DFT results

r²SCAN run on Ti3Ta3Ru4Cu2 (space group P-3m1), (10-10) surface, 7.6 Å film finished: N(E) within ~0.2 eV of EF = 0.772 states/eV per atom
GGA-PBE run on RhTe2 (space group Pnnm), (1 0 0) surface, film 8.1 angstroms in thickness finished: N(E) within ~0.2 eV of EF = 0.642 states/eV per atom
GGA-PBEsol run on PtPb (space group P63/mmc), (10-10) surface, 7.5 Å film finished: N(E) within ~0.2 eV of EF = 0.642 states/eV per atom
DFT-LDA run on TiW3 (space group C2/m) finished: N(E) within ~0.2 eV of EF = 0.690 states/eV per atom
GGA-PBE run on CrB-type SrSi (space group Cmcm), (100) surface, 4.8 Å film finished: N(E) within ~0.2 eV of EF = 1.283 states/eV per atom
PBE+D3(BJ) run on Pt3Te2 (space group I4/mmm), nanosheet, 2-layer (remark: doubtful) finished: N(E) within ~0.2 eV of EF = 0.419 states/eV per atom
GGA-PBE run on MoCoNiSi3 (space group R3m), (11-20) surface, film 7.5 angstroms in thickness finished: N(E) within ~0.2 eV of EF = 0.622 states/eV per atom
vdW-DF run on AlZr (space group P-6m2), (11-20) surface, 10.8 Å film finished: N(E) within ~0.2 eV of EF = 0.763 states/eV per atom
DFT-LDA run on Al2Cu (space group P2/m), (0 0 1) surface, film 6.6 angstroms in thickness finished: N(E) within ~0.2 eV of EF = 0.503 states/eV per atom
GGA-PBE run on PtNiGe2 (space group Pmc2_1), (0 1 0) surface, film 6.0 angstroms in thickness finished: N(E) within ~0.2 eV of EF = 0.619 states/eV per atom
GGA-PBE run on L10 CoPt, (1 1 0) surface, film 9.4 angstroms in thickness finished: N(E) within ~0.2 eV of EF = 1.373 states/eV per atom, spin polarization ratio near the Fermi energy = -67.58 %, maximum site-projected spin moment = 2.005 Bohr magnetons
GGA-PBEsol run on PdPtGeSi (space group Pmn21) finished: N(E) within ~0.2 eV of EF = 0.254 states/eV per atom